Calculated properties

When intermetallic LaIrZn [Imma] is calculated with DFT (LDA), the density of states within about 0.4 eV of the Fermi level is 0.666 states/eV per atom.

We ran SOGGA on a substitutional zirconium impurity at the lanthanum site (ZrLa) (next to 4 Cu, 10 Ge and 1 Pt) in La2PtCuGe4 (lanthanum platinum copper germanide) [C2] (1 in 8) and found that its density of states within about 0.4 eV of the Fermi level is 0.356 states/eV per atom.

When a substitutional platinum impurity at the nickel site (PtNi) in Heusler LiNi2Ge (1 in 16) is calculated with r²SCAN+rVV10, the density of states within about 0.4 eV of the Fermi level is 0.566 states/eV per atom.

When intermetallic Co2Pd [I4/mmm] is calculated with BLYP, the density of states within about 0.4 eV of the Fermi level is 0.975 states/eV per atom, the spin polarisation near the Fermi level is -65.27 % and the largest spin moment on one atom is 1.808 μB.

When intermetallic TaMoIr4Co2 [Pm] is calculated with r²SCAN+rVV10, the density of states within about 0.4 eV of the Fermi level is 0.646 states/eV per atom.

We ran DFT (LDA) on a neutral Co-on-Al antisite (12-fold site) in HfCoAl5 [P4/mmm] (28-atom cell) and found that its density of states within about 0.4 eV of the Fermi level is 0.338 states/eV per atom.

When Ir substituting for Co in CoPt3 [Pmmm] (1 in 8) is calculated with SOGGA, the density of states within about 0.4 eV of the Fermi level is 1.266 states/eV per atom, the spin polarisation near the Fermi level is -21.97 %, the net spin moment of the cell is 20.57 μB and the largest spin moment on one atom is 1.988 μB.

We ran DFT (r2SCAN) on intermetallic RhAl2 [Fm-3m] and found that its density of states within about 0.4 eV of the Fermi level is 0.431 states/eV per atom.

We ran hybrid DFT (HSE06) on a neutral fluorine monovacancy (VF) (site 1 of 2) in CsAgF3 (cesium silver fluoride) [Cmmm] (30-atom cell) and found that its density of states within about 0.4 eV of the Fermi level is 0.225 states/eV per atom.

We ran DFT (r2SCAN) on a substitutional scandium impurity at the hafnium site (ScHf) in Hf3Si (hafnium silicide) [Pm-3n] (1 in 24) and found that its density of states within about 0.4 eV of the Fermi level is 1.011 states/eV per atom.

When a neutral bismuth monovacancy (VBi) in intermetallic La6AlBi [P4/mmm] (32-atom cell) is calculated with DFT (r2SCAN), the density of states within about 0.4 eV of the Fermi level is 1.253 states/eV per atom.

We ran DFT-PBEsol on Ru2RhCo2Al5 [Pm] and found that its density of states within about 0.4 eV of the Fermi level is 0.516 states/eV per atom and its energy of mixing from Ru3Co2Al5 and Rh3Co2Al5 in the P2/m structure is -17.41 meV/atom.

When Ti4GaSiC2 [P-6m2] is calculated with revTPSS, the density of states within about 0.4 eV of the Fermi level is 0.373 states/eV per atom.

When a substitutional cesium impurity at the barium site (CsBa) in intermetallic BaZnGa [P6_3/mmc] (1 in 8) is calculated with HISS, the density of states within about 0.4 eV of the Fermi level is 0.693 states/eV per atom.

We ran AM05 on Sc6Al2CN [I4/mmm] and found that its density of states within about 0.4 eV of the Fermi level is 0.366 states/eV per atom.

When a neutral indium monovacancy (VIn) (next to 6 In and 6 Sn) in intermetallic In7Sn2 [P-31m] (27-atom cell) is calculated with DFT-PBEsol, the density of states within about 0.4 eV of the Fermi level is 0.488 states/eV per atom.